Crystal & Space group & Case & Theory & Remark & Result \\
\hline
HfZrTiGeO$_8$ & #47 & - & PBE & - & direction-averaged optical dielectric constant 5.598; n$_∞$ (orientational average) 2.366 \\
WMoO6 & P4mm & N substituting for O (next to 1 W), 4.17% N & LDA & doubtful: the moment doesn't fit the electron count, so bands are partly filled on this k-mesh & total magnetization of the cell 1.167 μ_B; maximum site-projected spin moment 0.568 μ_B \\
InAl$_2$GaAs$_3$Sb(010) surface & #8 & d$_{slab}$ = 8.3 Å & PBE0@PBE & - & E$_{vac}$ − E$_{CBM}$ 3.43 eV \\
RbBe$_2$BO$_3$F$_2$ & #155 & neutral Be vacancy (VBe), vs. pure elements, 36 atoms/cell & PBE & - & defect formation energy 10.02 eV \\